Within r²SCAN+D3(BJ)-ATM, a V_Mg[0] center (next to 4 Te) in Mg4STe3 in Pmm2 (32-atom supercell) is found to have a net spin moment of the cell of 2 μB and a largest spin moment on one atom of 0.284 μB. An In_Ge center in GeHfO4 in I41/amd (site fraction 1/8) was studied in TASK, where its net spin moment of the cell equals 0.996 μB and its largest spin moment on one atom equals 0.126 μB. Within vdW-DF-cx, a Pb_Ag center in AgCNO in P21/m (site fraction 1/8) is found to have a net spin moment of the cell of 1 μB and a largest spin moment on one atom of 0.452 μB. A neutral Te-on-In antisite in BaIn2Te4 in I422 (28-atom cell) was studied in r²SCAN+D3(BJ)-ATM, where its net spin moment of the cell equals 1 μB and its largest spin moment on one atom equals 0.287 μB. Within r²SCAN+rVV10, Fe substituting for Nb in Nb3In in Pm-3n (1 in 24) (remark: doubtful) is found to have a net spin moment of the cell of 2.942 μB. Within DFT (PBEsol), a Sc_Zr center in AgF11FeZr2 in C2/m (site fraction 1/4) is found to have a net spin moment of the cell of 9 μB and a largest spin moment on one atom of 3.834 μB. A Sc_V center (next to 4 Se and 2 Te) in Mo2Se7TeV2 in Cm (site fraction 1/4) was studied in HSE06 hybrid DFT, where its net spin moment of the cell equals 3.328 μB, its largest spin moment on one atom equals 1.568 μB, its density of states within about 0.4 eV of the Fermi level equals 0.228 states/eV per atom and its spin polarisation near the Fermi level equals 14.18 %. A Ti_Sr[0] center (site 1 of 2) in O9SnSr3Ti2 in P-3m1 (30-atom supercell) was studied in DFT (PBEsol), where its net spin moment of the cell equals 1.92 μB and its largest spin moment on one atom equals 1.179 μB.